First-principles data

## tetragonal Pt12ZnGa3 [P4/mmm]
r2SCAN results
number of electrons in occupied 4p states per Ga atom: 2.1
occupied Ga 4p band centre relative to E_F: -4.97 eV

## monoclinic RbAgScCl5 [C2/c]
r2SCAN+rVV10 results
cell volume per atom: 27.4 A^3/atom

## triclinic TlWH2Cl8 [P-1]
r2SCAN+U+rVV10 results
H NQCC (absolute value): 0.142 MHz
frequency of the uppermost H NQR line: 0.107 MHz

## NaLiB2N2H10 [P-1]
r2SCAN results
electron effective mass: 1.60 m0

## Heusler LaCu2In
r2SCAN results
nearest-neighbour Cu–In distance: 2.97 Å
nearest-neighbour La–Cu distance: 2.97 Å

## monoclinic K3Na3CuBr8 [C2/m]
r2SCAN+rVV10 results
cell volume per atom: 30.6 A^3/atom

## rhombohedral Ba4N2ClF [R-3m]
r2SCAN+rVV10 results
energy spacing of the two uppermost valence bands: 0.01 eV

## cubic TiNbMnFe [F-43m]
r2SCAN results
average partial charge on titanium by Bader partitioning: 1.31 e
average partial charge on niobium by Bader partitioning: 0.72 e
average partial charge on manganese by Bader partitioning: -0.85 e
average partial charge on iron by Bader partitioning: -1.18 e